Calculated properties

## As3Cd2Rb5 in I4/mmm
PET-OMat-S (machine-learned potential) results
atomic volume: 34.8 Å3/atom

## Co6NiRu in Pm
PBEsol results
spin polarization near E_F: -36.97 %
highest spin moment of any atom: 1.660 Bohr magnetons

## Hf2Se6Zr, nanosheet, under an in-plane biaxial strain of +1.5%
PBE results
VBM depth below vacuum: 5.54 eV

## CuIrMo2 in Pmm2
LDA results
DOS(E_F): 0.671 states/eV per atom
Fermi-surface average of v_F: 4.094 10⁵ m/s

## In3N6Sc2Y in Cm, (001)-plane biaxial strain: +1.2%
PBE results
total energy per atom referenced to zero strain: 2.914 meV per atom
mean in-plane normal stress in the tension-positive convention: 2.933 GPa

## SiPBr in Ima2, +1% uniaxial strain along [001]
PBE+D3(BJ) results
atomic volume: 26.4 Å3/atom

## O3-NaO2Sc, (0001) biaxial strain, ε_∥ = +4.5%, ε_⊥ = 0
PBEsol results
lowest Γ-point phonon frequency excluding acoustic modes (imaginary reported as negative): 136.8 1/cm
mean high-frequency relative permittivity: 3.922
isotropically averaged refractive index n(λ → ∞): 1.980
Δn (n_e − n_o): -0.304

## I3P3Sb4 in Pm, at 4 GPa
r²SCAN results
mean density of states in a window of roughly ±0.4 eV centred on E_F: 0.220 states/eV per atom

## Au2CuAl in I-4m2
PBEsol results
atomic volume: 14.9 Å3/atom

## Al6Se7 in P21/m
PET-MAD-S 1.6 (machine-learned potential) results
atomic volume: 21.3 Å3/atom

## CdS in P63mc
r²SCAN results
conduction-band effective mass: 0.15 m_e
measured: CdS (phase not stated): electron mass = 0.2 m_e (isotropic)

## CaO9Pb2Zr3 in P4mm, (001)-plane biaxial strain: -1%
PBEsol results
calculated band gap E_g: 2.53 eV

## Cr2Tl in I4/mmm, +1.5% uniaxial strain along [001]
LDA results
lowest Γ-point phonon frequency excluding acoustic modes (imaginary reported as negative): 117.5 1/cm

## HfMo3N6Ti2 in P3m1, (0001)-plane biaxial strain: -0.8%
PBEsol results
calculated band gap E_g: 0.00 eV

## AlAsIn2P2 in Cm, under uniaxial strain of +2% in the [010] direction
GW (G0W0@PBE) results
calculated direct band gap: 1.559 eV

## BaSr2Cl6 in P-6, -1.5% biaxial strain in the (0001) plane
HSE06@PBE results
calculated band gap E_g: 6.03 eV

## CNi3Pb in Pm-3m, at the lattice parameters of MgCNi3
PBEsol results
mean density of states in a window of roughly ±0.2 eV centred on E_F: 0.532 states/eV per atom
highest spin moment of any atom: 0.000 Bohr magnetons

## IrO2, nanosheet, under an in-plane biaxial strain of +2%
r²SCAN results
remark: without LO-TO splitting
highest Γ-point phonon frequency: 535 1/cm

## AlInO3 in R3, (0001)-plane biaxial strain: +1.5%
MACE-MPA-0 (machine-learned potential) results
atomic volume: 11.4 Å3/atom

## AuPdSn8 in C222
PET-OMAD-S (machine-learned potential) results
atomic volume: 24.1 Å3/atom

## SiCO4 in P21
WC results
remark: doubtful: it includes the strain energy of another functional's geometry
heat of formation: -1.86 eV atom⁻¹

## AlC2GeTi4 in P-6m2, (0001)-plane biaxial strain: +1.2%
PBE results
mean density of states in a window of roughly ±0.2 eV centred on E_F: 0.391 states/eV per atom
total energy per atom referenced to zero strain: 3.880 meV per atom
mean in-plane normal stress in the tension-positive convention: 3.821 GPa

## AlCuIrNi in R3m
SevenNet-l3i5 (machine-learned potential) results
polycrystalline shear modulus in the Voigt-Reuss-Hill approximation: 32.54 GPa
polycrystalline Young's modulus (Hill): 92.49 GPa
elastic constant C11: 322.0 GPa
elastic constant C12: 193.9 GPa
elastic constant C13: 113.0 GPa
elastic constant C33: 293.4 GPa

## ordered Ta0.5Nb0.5As in Imm2, (001)-plane biaxial strain: +1%
optB88-vdW results
total energy per atom referenced to zero strain: 3.306 meV per atom
mean in-plane normal stress in the tension-positive convention: 2.953 GPa